First-principles data

crystal & case & method & remark & log10(k$_{Eyring}$/s⁻¹) per bond at 80 °C with 1 mol/L etchant & log10(k$_{Eyring}$/s⁻¹) per bond at 160 °C with 1 mol/L etchant \\
\hline
cleavage of the Ga–As bond by H$_{3}$PO$_{4}$ in water for the Ga(OH)$_{2}$(H$_{2}$O)-AsH$_{2}$ cluster model of GaAs & no further explicit waters, etchant at 1 mol/L, a path on which the metal first binds the new group & r2SCAN-D4/SMD//B3LYP-D4 & this method missed its lab check; the change with temperature is unreliable; the metal has fewer neighbors than in many solids, so may react far more easily than its film; the metal may hold too few waters; ωB97M-V's barriers on metals are below measured ones & 3.8 & 5.5 \\